Calculated properties

With GW (G0W0 from r2SCAN), we obtain for Ba2Al2O5 (space group Imma, #74) a calculated lowest direct bandgap of 4.84 eV, a quasiparticle weight at the valence band maximum of 0.78, a quasiparticle weight at the conduction band minimum of 0.85, a calculated Eg (with SOC) of 4.84 eV and a calculated minimum direct band gap with spin-orbit coupling of 4.84 eV. Calculations on Li3AsO4·8H2O (space group P1, #1) with r2SCAN+rVV10 yield a mh* (6° from c) of 18 m0 and a hole mass along an axis tilted 6° from [1−10] of 42 m0. Calculations on ScMgNiRh (space group P4mm) with r2SCAN meta-GGA yield a heat of formation of -0.57 eV atom⁻¹. Calculations on NaYUS4 (space group Imma, #74) with r2SCAN+rVV10 yield an energy separation to the next valence band of the same spin of 0.09 eV. With r2SCAN meta-GGA, we obtain for Li2Sr4Al2Ta2ON8 (space group P21/c, #14) a per-atom electron population of the occupied Al(3p) states of 0.9, a VBM-referenced center of mass of the occupied Al 3p partial DOS of -3.15 eV, a per-atom electron population of the occupied Ta(5d) states of 3.0, a VBM-referenced center of mass of the occupied Ta 5d partial DOS of -2.90 eV, a per-atom electron population of the occupied O(2p) states of 5.4 and a VBM-referenced center of mass of the occupied O 2p partial DOS of -1.96 eV. Calculations on Hf2CuSb3 (space group P-4m2, #115) with r2SCAN meta-GGA yield an elastic tensor component C11 of 156 GPa, an elastic tensor component C12 of 75.9 GPa, an elastic tensor component C13 of 68.7 GPa, an elastic tensor component C33 of 177 GPa, an elastic tensor component C44 of 40.5 GPa and an elastic tensor component C66 of 91.4 GPa. Calculations on Y2CrO6 (space group C2/c) with GW (G0W0 from r2SCAN) yield a calculated band gap of 3.75 eV. Calculations on MgIn (space group Cm, #8) with r2SCAN meta-GGA yield a heat of formation of -0.09 eV atom⁻¹. With r2SCAN meta-GGA, we obtain for Pb(N3)Br (space group Pnma, #62) an elastic tensor component C11 of 42.1 GPa, an elastic tensor component C12 of 28.8 GPa, an elastic tensor component C13 of 20.0 GPa, an elastic tensor component C22 of 56.3 GPa, an elastic tensor component C23 of 20.1 GPa and an elastic tensor component C33 of 30.3 GPa. Calculations on Ca3Cu2Ni(PO4)4 (space group P21, #4) with r2SCAN+U yield an electron DOS mass mde of 8.8 m0, an effective density of states in the conduction band at 300 K of 6.6e+20 cm⁻³, a ΔE to next CB (same spin) of 0.00 eV, an opposite-spin CB edge relative to the overall CB minimum of 0.13 eV, a hole effective mass mp* of 5.3 m0 and a hole density-of-states effective mass of 6.8 m0. Calculations on gadolinium monosilicide (space group Pnma, #62) with r2SCAN meta-GGA yield an elastic tensor component C11 of 157 GPa, an elastic tensor component C12 of 59.4 GPa, an elastic tensor component C13 of 49.1 GPa, an elastic tensor component C22 of 175 GPa, an elastic tensor component C23 of 35.4 GPa and an elastic tensor component C33 of 179 GPa. With r2SCAN meta-GGA, we obtain for Ba6Ti5S15F (space group C2221) a Ti–F nearest-neighbor distance of 2.10 Å, a Ti–S nearest-neighbor distance of 2.26 Å and a Ba–S nearest-neighbor distance of 3.16 Å. With r2SCAN meta-GGA, we obtain for CaCoZnGa2 (space group P4/mmm, #123) an intraband plasma frequency of 3.50 eV, an rms electron group velocity at EF of 5.85 ×10⁵ m/s, a ρ0 × λ of 25.1 ×10⁻¹⁶ Ω m², a minimum plasma energy ħω_p of 3.20 eV, a largest principal plasma frequency of 3.64 eV and a product of resistivity and electron mean free path along the most favourable axis of 23.5 ×10⁻¹⁶ Ω m². Calculations on SrRhGe3 (space group I4mm, #107) with r2SCAN meta-GGA yield a reflectance (λ = 450 nm) of 45 %, a reflectance (λ = 550 nm) of 45 %, a reflectance (λ = 633 nm) of 63 % and a reflectance (λ = 650 nm) of 65 %. Calculations on Ba6Sb2NSe (space group P21/c, #14) with r2SCAN+rVV10 yield a net magnetic moment μ of 0.10 μB per atom. Calculations on Cs2ReI2Br4 (space group I4/mmm, #139) with r2SCAN+rVV10 shifted to the HSE06 gap yield a calculated excess of the optical onset over the energy gap of 0.13 eV, an optical absorption edge at 10 μm⁻¹ (direct transitions only) of 2.83 eV, an absorption coefficient at 589 nm from direct transitions of 0.00 per μm and a limiting efficiency of a 0.5-micrometre-thick solar cell based on the direct absorption spectrum of 6.8 %. With r2SCAN meta-GGA, we obtain for PdPt2Bi2 (space group R-3m, #166) a DOS at EF with SOC of 0.43 per eV per atom. Calculations on Ba3Pt2Ga4 (space group C2/m, #12) with r2SCAN meta-GGA yield an energy width ΔE of the hyperbolic window of 0.00 eV and a mean imaginary part of the interband dielectric function from 800 to 2500 nm of 32. With r2SCAN meta-GGA, we obtain for Hf4In2BN (space group P-3m1, #164) a DOS at EF with SOC of 0.34 per eV per atom. Calculations on IrInGa (space group P-62m, #189) with r2SCAN meta-GGA yield an Im ε_inter at ħω = 0.5 eV of 48, an Im ε_inter at ħω = 0.75 eV of 57, an Im ε_inter at ħω = 1 eV of 49, an Im ε_inter at ħω = 1.25 eV of 43, an Im ε_inter at ħω = 1.5 eV of 33 and an Im ε_inter at ħω = 2 eV of 20. Calculations on Y8Sb3Te4S (space group R-3m, #166) with r2SCAN+rVV10 yield an Y 4d PDOS at EF (states/eV/Y atom) of 0.60, a Sb 5s PDOS at EF (states/eV/Sb atom) of 0.004, a Sb 5p PDOS at EF (states/eV/Sb atom) of 0.071, a Te 5s PDOS at EF (states/eV/Te atom) of 0.005, a Te 5p PDOS at EF (states/eV/Te atom) of 0.074 and a S 3p PDOS at EF (states/eV/S atom) of 0.028. Calculations on Ca2Mg3Sn4 (space group Cmce) with r2SCAN meta-GGA yield a bare Drude plasma energy of 3.78 eV, a smallest eigenvalue of the unscreened plasma frequency tensor of 2.88 eV, a lowest-energy plasmon of 12.44 eV, a plasmonic quality factor −ε1/ε2 at 633 nm of 0.10, a solar absorptance of an opaque sample of 33 % and a daylight transmittance of a 10 nm film of 31 %. Calculations on C16H13BrO2 (space group P21, #4) with r2SCAN+rVV10 yield an electric field gradient (EFG) Vzz at bromine nuclei of 73.8 ×10²¹ V/m², a bromine electric field gradient (EFG) asymmetry parameter of 0.10, a Br quadrupolar coupling magnitude of 551 MHz and a highest NQR transition frequency for Br of 276 MHz. With r2SCAN meta-GGA, we obtain for ordered ScGe0.5Si0.5 (space group P21/m, #11) a per-atom electron population of the occupied Sc(3d) states of 2.0, a band center ε_3d − EF of occupied Sc states of -1.88 eV, a per-atom electron population of the occupied Ge(4s) states of 1.4, a band center ε_4s − EF of occupied Ge states of -9.19 eV, a per-atom electron population of the occupied Ge(4p) states of 3.1 and a band center ε_4p − EF of occupied Ge states of -3.29 eV.